Calculated properties

C20H20S2 (P-1); rVV10 (remark: without LO-TO splitting); highest-frequency Γ mode without LO–TO splitting 3096 1/cm
tetragonal ordered Hf0.5Ti0.5O2 (P-421m, #113), (001)-plane biaxial strain: +1%, cell clamped out of plane; DFT (LDA) (remark: doubtful); conduction-band effective mass 3.16 m₀
tetragonal ordered Ta2Se0.25S0.75 (I4mm, #107); r2SCAN+rVV10; density of states within about 0.4 eV of the Fermi energy 0.491 states/eV per atom
orthorhombic Ca4RhIn3 (Pmm2, #25); SevenNet-l3i5 (machine-learned potential); volume 28.4 Å^3/atom